Simulation summary

Calculations on an InGaPAs(100) slab (space group Pmn2₁) (8.3 Å film) with PW91 (remark: doubtful: it includes the strain energy of another functional's geometry) yield a γ_surf of 0.56 J/m2.
Calculations on the (110) surface of zinc-blende GaSb (space group F-43m) (6.6 Å film) with DFT-LDA (remark: doubtful: it includes the strain energy of another functional's geometry) yield a γ_surf of 0.66 J/m2.
Calculations on the (11-20) surface of Ga2PSb (space group R3m) (6.1 Å film) with PET-OMAD-S (machine-learned potential) yield a γ_surf of 0.58 J/m2.
Calculations on a Si₂CGe(112̄0) slab (space group R3m) (8.4 Å film) with SevenNet-l3i5 (machine-learned potential) yield a γ_surf of 0.71 J/m2.